Calculated properties

bare ruthenium(0001) versus amorphous HfO2, OH coverage 6.7 nm⁻², initial uptake of HfCl4 after the inhibitor benzaldehyde (100 Pa; a full layer wherever it stays), p_precursor = 10 Pa
functional: transition-state theory on optB88-vdW//r2SCAN+rVV10 (no better than guessing on published processes)
remark: r2SCAN+rVV10 missed its lab check on sticking probabilities; first steps on ideal surfaces, not a film's selectivity; one patch of a glass that a learned potential made; the limits are for a further step that takes 1 s or no time; this approach missed its lab check on selectivity; uptake on HfO2 may be too high; uptake on Ru(0001) may be too high
lower bound on log10(r_uptake on Ru(0001) / r_uptake on HfO2) at 150 °C: -4.1
lower bound on log10(r_uptake on Ru(0001) / r_uptake on HfO2) at 250 °C: -6.4
lower bound on log10(r_uptake on Ru(0001) / r_uptake on HfO2) at 350 °C: -8.1
upper limit of log10 of the uptake rate on Ru(0001) over that on HfO2 at 150 °C: 0.0
upper limit of log10 of the uptake rate on Ru(0001) over that on HfO2 at 250 °C: -3.9
upper limit of log10 of the uptake rate on Ru(0001) over that on HfO2 at 350 °C: -4.0